bare Cu(111) vs. AlN(0001) with θ(NH<sub>2</sub>) = 0.75 and θ(NH<sub>3</sub>) = 0.25 per top Al atom, initial uptake of bis(cyclopentadienyl)dimethylhafnium with no inhibitor, gas-phase precursor at a pressure of 10 Pa | transition-state theory on r²SCAN+rVV10 (no better than guessing on published processes) (remark: this method missed its lab check on sticking probabilities; first steps on ideal surfaces, not a film's selectivity; the limits are for a further step that takes 1 s or no time; this approach missed its lab check on selectivity; uptake on AlN is rough; uptake on Cu(111) may be too high) | lower limit of the common logarithm of the Cu(111)-to-AlN uptake-rate ratio at 150 °C: 18.7 | lower limit of the common logarithm of the Cu(111)-to-AlN uptake-rate ratio at 250 °C: 15.3 | lower limit of the common logarithm of the Cu(111)-to-AlN uptake-rate ratio at 350 °C: 13.0